gas-phase reaction GaMe3(CO) → GaMe3 + CO | PBE0-D3(BJ) | Ga-C bond length to the leaving ligand in the reactant: 2.413 Å | total Wiberg-Mayer bond index to the leaving ligand: 0.38 | relaxed force constant of the breaking bond: 10 N/m | atoms-in-molecules (AIM) charge on the leaving ligand in the reactant: 0.02 e | vertical bond dissociation energy, electronic energy only: 27 kJ mol⁻¹
the gas-phase reaction GaMe2(iPr) → GaMe2 + iPr | PBE0-D3(BJ) | Ga-C bond length to the leaving ligand in the reactant: 1.983 Å | total Wiberg-Mayer bond index to the leaving ligand: 0.83 | relaxed force constant of the breaking bond: 211 N/m | atoms-in-molecules (AIM) charge on the leaving ligand in the reactant: -0.42 e | vertical bond dissociation energy, electronic energy only: 315 kJ mol⁻¹